With DFT (PBEsol), we obtain for hexagonal Zr$_2$CN [P6$_3$/mmc] (lattice parameters set to Nb$_2$CN values) a bulk resistivity at room temperature of 29 uOhm cm. With DFT (r2SCAN), we obtain for hexagonal ZrCu$_2$Al [P6$_3$/mmc] a bulk resistivity at room temperature of 26 uOhm cm.